Computed values

formula; case; functional; remark; result
trigonal SrMg2N2(0001)/cubic LaN(100) heterojunction; -; r2SCAN+rVV10 with HSE06 band edges; -; "VBO (SrMg2N2 − LaN) -0.62 eV; CBO (SrMg2N2 − LaN) 1.69 eV"
Fm-3m HfO2(110), distorted by relaxation, on Fm-3m TiN(100); -; r2SCAN+rVV10; "it rests on a soft mode; an idealized interface; this method failed its lab check"; "relaxed-ion A/C of the interface 2.1 m²/F; interface contribution to EOT (relaxed ions) 0.7 angstrom"
monoclinic MoO2(10-1)/cubic ZnS(110) junction; -; r2SCAN+rVV10; -; "minimum atom–atom distance between film and substrate 2.39 angstrom; interface dipole barrier -0.01 eV"
tetragonal Ta2Se(001)/cubic InAs(110) junction; -; r2SCAN+rVV10; -; "minimum atom–atom distance between film and substrate 3.39 angstrom; interface dipole barrier -0.38 eV"
Pnma GdScO3(110) on Pmc21 AlInN2(010) [wurtzite (10-10)]; -; r2SCAN+rVV10; -; "work of separation 1.62 J m-2; minimum atom–atom distance between film and substrate 2.18 angstrom; interface dipole barrier -2.08 eV"
ScTa gate on Al2O3; -; r2SCAN with HSE06 band edges; "a learned potential made the glass; doubtful"; hole barrier height 4.802 eV
cubic YbPd(111)/rhombohedral Al2O3(0001) junction; -; r2SCAN+rVV10; this method failed a lab check: work of separation; work of separation 2.98 J m-2
CoSi2/InGaAs2(001) interface; -; r2SCAN with HSE06 band edges; "this method failed a lab check: a barrier's change between two contacts on one III–V crystal; this method failed a lab check: a barrier's change between two nitrides or other such compounds on Si or Ge"; "electron barrier height 0.04 eV; hole barrier height 0.48 eV"
HfNi2Si2/SiGe(100) interface; -; r2SCAN with HSE06 band edges; this method failed its lab check; "electron barrier height 0.73 eV; hole barrier height 0.31 eV"
cubic ScAuSn(100)/tetragonal Ca4P2O(001) junction; -; r2SCAN+rVV10; -; "work of separation 1.58 J m-2; minimum atom–atom distance between film and substrate 2.81 angstrom; interface dipole barrier 2.08 eV"
1L PtTe2/TaSe2; -; r2SCAN+rVV10 with HSE06 band edges; this method failed a lab check: a barrier's change between two contacts, against spectra; "electron barrier height 1.009 eV; hole barrier height -0.358 eV"
trigonal Cs2PtC2(10-10) covered by cubic YbIn(110); -; r2SCAN+rVV10 with HSE06 band edges; this method failed a lab check: a barrier's change between two metals on one substrate; "electron barrier height 0.64 eV; hole barrier height 0.88 eV"
Ir(111) coating on Ti-terminated Mn5Si3-type Ti5Si3(10−11); -; r2SCAN+rVV10; this method failed its lab check; "work of separation 5.08 J m-2; work of adhesion (limited to the metal's work of cohesion) 5.08 J m-2; angle of contact 42 degrees"
hexagonal VP(10-10)/orthorhombic Ba2PdF6(100) junction; -; r2SCAN+rVV10; this method failed a lab check: work of separation; work of separation 1.11 J m-2
Pm-3m Ni3Si(110) on R-3m B6As(10-11); -; r2SCAN+rVV10; -; "minimum atom–atom distance between film and substrate 1.97 angstrom; interface dipole barrier -1.25 eV"
PbFI on In2Se3-down; -; r2SCAN+rVV10 with HSE06 band edges; -; CBO (PbFI − In2Se3-down) -0.182 eV
Nb(110) on CaZrO3(001) (orthorhombic perovskite structure); -; r2SCAN+rVV10; this method failed a lab check: a work of adhesion's change between two substrates; "work of separation 2.03 J m-2; work of adhesion (limited to the metal's work of cohesion) 2.03 J m-2; angle of contact 100 degrees"
Y3Si5/Si(110) interface, with interfacial C; -; r2SCAN; -; interfacial energy γ 1.18 J m-2
ScAg on 4H-SiC(000-1); -; r2SCAN; -; interfacial energy γ 0.92 J m-2
ScPd/ZnSe(110) interface; -; r2SCAN with HSE06 band edges; this method failed its lab check; "electron barrier height 0.64 eV; hole barrier height 1.65 eV"
cubic CdSe(110)/rhombohedral GeTe(11-20) heterojunction; -; r2SCAN+rVV10 with HSE06 band edges; -; "VBO (CdSe − GeTe) -1.44 eV; CBO (CdSe − GeTe) -0.75 eV"
cubic Xe(100) covered by orthorhombic NiSi(111); -; r2SCAN+rVV10 with HSE06 band edges; this method failed a lab check: a barrier's change between two metals on one substrate; "electron barrier height 3.20 eV; hole barrier height 3.77 eV"
HfO2(110) [Pca21]/cubic Ag(110) junction; -; r2SCAN+rVV10; this method missed its lab check; high-frequency relative permittivity ε_∞ of the film normal to the interface 4.78
Bi/SiGe(100) interface; -; r2SCAN with HSE06 band edges; -; "electron barrier height 0.57 eV; hole barrier height 0.46 eV"
ScFe2/Ge(100) interface; -; r2SCAN with HSE06 band edges; this method failed its lab check; "electron barrier height 0.31 eV; hole barrier height 0.35 eV"
CuPd(110) coating on TaN(10−11) (ε-TaN type); -; r2SCAN+rVV10; -; "work of separation 3.31 J m-2; work of adhesion (limited to the metal's work of cohesion) 3.31 J m-2; angle of contact 46 degrees; interfacial spacing d 1.69 angstrom"
La(111) on NiSi(210) (MnP structure); -; r2SCAN+rVV10; -; interfacial spacing d 1.66 angstrom
LaGa2 on SiGe(110); -; r2SCAN; -; interfacial energy γ 0.48 J m-2
Hf3Zr gate on Al2O3; -; r2SCAN; a learned potential made the glass; "Φ_m,vac (separated metal slab) 3.448 eV; unrelaxed work of separation 4.262 J m-2"
Zr in place of Co at the interface of CoSi2(001) on Si(001), with half a plane of Co; 0.84×10¹⁴ per cm²; r2SCAN; "another sort of site lies lower; an idealized interface; this method failed its lab check"; change in n-type Schottky barrier height (doped − undoped) -0.28 eV
orthorhombic OsP2(010)/SiO2(101) [P41212] heterojunction; -; r2SCAN+rVV10 with HSE06 band edges; -; "VBO (OsP2 − SiO2) 3.26 eV; CBO (OsP2 − SiO2) -2.91 eV"
interface of AlAs with InAlP (68.75% In), coherently strained to (110)-oriented GaAs; -; HSE06 with spin–orbit coupling; -; "CBO (In0.6875Al0.3125P − AlAs) 0.055 eV; VBO (AlAs − In0.6875Al0.3125P) -0.018 eV; calculated energy gap of AlAs 1.969 eV; calculated energy gap of In0.6875Al0.3125P 2.006 eV"